compound & symmetry & case & method & remark & result \\
\hline
MgNi2In4 & R-3m & (11-20) surface, 10.7 Å film & r2SCAN+rVV10 & - & density of states within about 0.2 eV of the Fermi energy 0.487 states/eV per atom \\
tetragonal YScPd$_{2}$(110) & P4/mmm & thickness t = 4.7 Å & MS-PBEl & doubtful & density of states within about 0.2 eV of the Fermi energy 0.793 states/eV per atom \\
tetragonal LaHf$_{2}$Ir$_{2}$(100) & I4/mmm & thickness t = 6.7 Å & PBEsol & - & density of states within about 0.2 eV of the Fermi energy 1.022 states/eV per atom \\
tetragonal ScRu$_{2}$P$_{2}$(100) & I4/mmm & thickness t = 4.0 Å & HISS & - & density of states within about 0.2 eV of the Fermi energy 0.581 states/eV per atom \\
TiTaW2 & F-43m & (110) surface, 9.0 Å film & PBEsol & - & density of states within about 0.2 eV of the Fermi energy 1.146 states/eV per atom \\
Pt2PdNi4 & R3m & (11-20) surface, 4.0 Å film & r2SCAN & - & density of states within about 0.2 eV of the Fermi energy 0.805 states/eV per atom; degree of spin polarisation around E$_{F}$ -58.86 %; max. atomic spin moment m$_{s}$ 1.218 μB \\
Ta$_{2}$W$_{3}$ & - & (001) film, ~8 Å thick ({100} of the parent cubic lattice), outermost W replaced by Nb & HSE12s & - & density of states within about 0.2 eV of the Fermi energy 0.941 states/eV per atom \\
SrMgPd & - & (100) film, about 8 Å thick, with Ni for the outermost Pd & r2SCAN & - & density of states within about 0.2 eV of the Fermi energy 0.438 states/eV per atom \\
Mn$_{2}$Fe$_{3}$Co$_{2}$ & - & (110) film, ~11 Å thick, indexed on the ordered crystal's axes, outermost Co replaced by Pt & r2SCAN & - & density of states within about 0.2 eV of the Fermi energy 0.559 states/eV per atom; degree of spin polarisation around E$_{F}$ -38.42 %; max. atomic spin moment m$_{s}$ 3.878 μB \\
rhombohedral SrNiSi$_{2}$(10$\bar{1}$0) & R$\bar{3}$m & thickness t = 4.5 Å & r2SCAN+rVV10 & doubtful & density of states within about 0.2 eV of the Fermi energy 0.492 states/eV per atom \\
monoclinic Zr$_{3}$MoC$_{2}$N$_{2}$ & Cm & - & TM & - & density of states within about 0.2 eV of the Fermi energy 0.407 states/eV per atom \\
tetragonal VW$_{2}$Cr$_{3}$(110) & P4/mmm & thickness t = 6.3 Å & PBEsol & - & density of states within about 0.2 eV of the Fermi energy 1.224 states/eV per atom \\